First-principles data

| Crystal | Theory | Remark | Layer-resolved formation energy per atom, ML 3, relative to unstrained bulk metal [eV] |
|---|---|---|---|
| Co grown pseudomorphically on Pt(110) | r2SCAN+rVV10 | this method missed its lab check on wetting; the slab's magnetism may be an artefact; two layers have merged into one denser, buckled layer; the reference is hcp Co, though this method puts fcc lower | -0.41 |